Calculated properties

GaBr2 (C2/m, #12), at 3 gigapascals / r²SCAN+rVV10 / hole mass (harmonic mean over directions): 0.808 m_e / median energy of the optical transitions: 7.018 eV
C2N2Te (Cmce, #64), at 4.5 gigapascals / HLE16 / hole mass (harmonic mean over directions): 1.273 m_e
CsAuHgO2 (Cmme, #67) / DFT-PBEsol (remark: doubtful) / hole mass (harmonic mean over directions): 2.069 m_e
C3H3BrO2 (Cmc21), at 4 GPa / rVV10 / hole mass (harmonic mean over directions): 2.795 m_e / median energy of the optical transitions: 7.503 eV